Computed values

rhombohedral Ga7P5As2 in R3m by PBEsol → formation energy -0.4 eV per atom
trigonal ordered Hg0.25Zn0.75S0.25Te0.75 in P3m1 by r2SCAN+rVV10 → formation energy -0.5 eV per atom
InGeSb in Cm by HSE06 → formation energy 0.2 eV per atom
V8Pd in I4/mmm by SG4 → formation energy -0.1 eV per atom
tetragonal Cs2GaCl5 (cesium gallium chloride) in I4mm by PET-OMAD-S (machine-learned potential) → formation energy -1.7 eV per atom
trigonal MnBiSbO6 in P312 by rMS-RPBEl → formation energy -1.0 eV per atom
tetragonal BaPtSnSi2 (barium platinum tin silicide) in I4mm by PBEsol → formation energy -0.7 eV per atom
orthorhombic Ca2ScC3 (calcium scandium carbide) in Immm by PBEsol → formation energy 0.2 eV per atom